compound; symmetry; system; theory; remark; result
(110)-oriented VCo3Ga2 surface; P4/mmm, tetragonal; 5.7 Å film; AM05; -; "density of states within about 0.2 eV of the Fermi level 1.002 states/eV per atom; spin polarisation near the Fermi level -31.84 %; largest spin moment on one atom 1.137 μB"
Hg3Zn5S6Se2; P3m1, trigonal; neutral V_Se (site 1 of 2), 48-atom cell; HISS; -; "theoretical widest gap near the Fermi level 1.592 eV; theoretical gap between filled and empty levels 1.592 eV"
BaCaNi2Si2; P4mm, tetragonal; Lu_Ba, 1 in 4; GGA-PBEsol; -; substitution energy -0.30 eV
Y2Ni2Ga; Immm; -; MACE-MPA-0 (machine-learned potential); -; volume 18.8 Å³/atom
(010)-oriented TiAl surface; Pmma, orthorhombic; 5.8 Å film; GGA-PBEsol; -; density of states within about 0.2 eV of the Fermi level 1.396 states/eV per atom
Au4In3SnSb4; Cm, monoclinic; Ag_In (next to 4 Au, 3 Sb and 3 Sn), 1 in 9; GGA-PBEsol; -; substitution energy 0.16 eV
CrTa2NbC4; R3m; Sn substituting for Nb, 1 in 4; OFR2; doubtful: it includes the strain energy of another functional's geometry; substitution energy 5.65 eV
InAuNiSn; P3m1, trigonal; neutral In_i, 36-atom cell, from the pure elements; SevenNet-l3i5 (machine-learned potential); -; formation energy 0.64 eV
BaTl2O2; R-3m, rhombohedral; -; rev-vdW-DF2; doubtful: it relaxed to a cell whose proportions differ from the given one's by over 8%; "shear modulus (Hill average) 15.44 GPa; Young's modulus (Hill average) 40.19 GPa; Poisson's ratio (Hill average) 0.302"
(100)-oriented In3GaP4 surface; I-42m, tetragonal; 5.8 Å film; MS-PBEl; -; ionization energy 5.21 eV
Si7C4Ge3; P1, triclinic; N_C (site 1 of 4), 1 in 8; BEEF-vdW; doubtful: it includes the strain energy of another functional's geometry; substitution energy -0.49 eV
SnGe5Si2; I-4, tetragonal; -; LDA; -; volume 23.0 Å³/atom